DFT results

- Al2ZrO5 [Cmcm]: r2SCAN atomic volume 11.1 Å3/atom
- C2H3N [P21/c], at 6 GPa: HSE06+D3(BJ) conduction-band effective mass 1.27 m_0
- ordered In0.4Ga0.6P0.8As0.2 [Cm], at 6 gigapascals: GW (G0W0@r2SCAN) calculated smallest direct gap 2.200 eV
- MgGaAlS3Se [Cc]: MACE-MPA-0 (machine-learned potential) atomic volume 23.6 Å3/atom
- PbHg3STe3 [R3m]: PBEsol atomic volume 34.6 Å3/atom
- Co6BGa2 [P-62m], spins alternating (0001) planes: LDA average DOS within approximately ±0.2 eV of the Fermi level 1.766 states/eV per atom, max. atomic spin moment m_s 0.004 Bohr magnetons
- InBiSe2 [C2/c], keeping the InBiS2 lattice: r2SCAN average DOS within approximately ±0.2 eV of the Fermi level 0.166 states/eV per atom
- KCaTa2O6 [Fm-3m], keeping the KBaTa2O6 lattice: HSE06 average DOS within approximately ±0.2 eV of the Fermi level 0.141 states/eV per atom